DFT results

HSE06 run on RhGeTe [Pbca] (remark: doubtful: it includes the strain energy of another functional's geometry) finished: formation energy = -0.69 eV per atom
PBEsol run on ordered Hg0.5Zn0.5S [Pna2_1] finished: formation energy = -0.51 eV per atom
HSE06 run on LaNi3PtGa6 [Amm2] finished: formation energy = -0.63 eV per atom
PET-OMAD-S (machine-learned potential) run on PbZn3SSe3 [Pmm2] finished: formation energy = -0.54 eV per atom
SevenNet-0 (machine-learned potential) run on BaSrAgCuO4 [Pmmm] finished: formation energy = -1.59 eV per atom
SCAN+rVV10 run on Nb2WTiO8 [Cmmm] (remark: doubtful: it includes the strain energy of another functional's geometry) finished: formation energy = -2.77 eV per atom
HSE06 run on lithium manganate(V) [Pmn2_1] finished: formation energy = -1.83 eV per atom
N12 run on In4AsNSb2 [Pm] finished: formation energy = 0.15 eV per atom
HSE06 run on TiSbP3 [Pm] finished: formation energy = -0.23 eV per atom
HSE06 run on Sr2Cu3Al6 [P-62m] (remark: doubtful: it includes the strain energy of another functional's geometry) finished: formation energy = -0.23 eV per atom
PBEsol run on Sr4CaCdN2Bi2 [P4/mmm] finished: formation energy = -0.84 eV per atom
PBEsol run on Pt4Ti3PdSi2Ge2 [I4mm] finished: formation energy = -0.71 eV per atom
rMS-RPBEl run on ordered Cd0.5Zn0.5S [I-42d] (remark: doubtful: it includes the strain energy of another functional's geometry) finished: formation energy = -0.62 eV per atom
MS1 run on chalcopyrite cadmium silicon phosphide finished: formation energy = -0.22 eV per atom; vs expt.: formation enthalpy -108.8 kJ/mol
AM05 run on TlSbO4 [Cmmm] (remark: doubtful: it includes the strain energy of another functional's geometry) finished: formation energy = -0.89 eV per atom
r2SCAN run on K2AgAuSeS [Cm] finished: formation energy = -0.79 eV per atom
PET-OMat-S (machine-learned potential) run on Au3InSb2 [Cmcm] finished: formation energy = -0.12 eV per atom
r2SCAN run on Zr6VGa2 [P-62m] (remark: doubtful: it relaxed to a cell whose proportions differ from the given one's by over 8%) finished: formation energy = -0.30 eV per atom
r2SCAN run on Sr3CaAu2O4Cl2 [Pm] finished: formation energy = -2.33 eV per atom
PBEsol run on Ba2CaMgGe2 [Pmc2_1] finished: formation energy = -0.57 eV per atom
rev-vdW-DF2 run on Hf2ZrTaS8 [C2/m] (remark: doubtful: it includes the strain energy of another functional's geometry) finished: formation energy = -1.65 eV per atom
r2SCAN run on ordered AuInTe0.25Se1.75 [Pm] finished: formation energy = -0.45 eV per atom
LDA run on TaCrN [P31m] (remark: doubtful: it includes the strain energy of another functional's geometry) finished: formation energy = -0.99 eV per atom
HSE06 run on Hf2Te3 [R-3] (remark: doubtful: it includes the strain energy of another functional's geometry) finished: formation energy = -0.91 eV per atom
MS0 run on VPt2S4Te2 [C2/m] (remark: doubtful: it includes the strain energy of another functional's geometry) finished: formation energy = -0.42 eV per atom
r2SCAN run on Fe2CoB2 [P4/mbm] (remark: doubtful) finished: formation energy = -0.24 eV per atom
HSE06 run on WSnS2Te2 [Cm], 2D sheet, 1 layer (remark: doubtful: it includes the strain energy of another functional's geometry) finished: formation energy = -0.07 eV per atom
PBEsol run on NbRhP [Pnma] finished: formation energy = -1.00 eV per atom
PBEsol run on W2Mo4RuIr [Pmmm] finished: formation energy = -0.01 eV per atom
revTPSS run on ScAgTe2O8 [Cmmm] (remark: doubtful: it includes the strain energy of another functional's geometry) finished: formation energy = -1.30 eV per atom
r2SCAN run on Li2PbGeS3Se [Cm] (remark: doubtful: it includes the strain energy of another functional's geometry) finished: formation energy = -0.94 eV per atom
HSE06 run on InAl2GaAs2Sb2 [Cm] finished: formation energy = -0.35 eV per atom